DFT results

Within RPBE, the (10-10) surface of NiZn3 in P63/mmc (remark: on (10−10), next to Ni) is found to have a DFT-RPBE energy of side-by-side H$_2$ dissociation products of 0.29 eV.
A (103) slab of TaSr$_2$Na$_3$O$_6$ in Fddd, #70 was studied in RPBE (remark: on (103), nearest to O and Sr), where its DFT-RPBE energy of side-by-side H$_2$ dissociation products equals -0.36 eV.
Within RPBE, a (001) slab of Ni$_{13}$Ta$_3$Ti$_2$Te$_2$ in P$\bar{4}$m2, #115 (remark: on (001), nearest to Ni) is found to have a DFT-RPBE energy of side-by-side H$_2$ dissociation products of 0.34 eV.
A (010) slab of copper indium disulfide (CuInS$_2$) in Cm, #8 was studied in RPBE (remark: on (010), next to In and S), where its DFT-RPBE energy of side-by-side H$_2$ dissociation products equals 0.19 eV.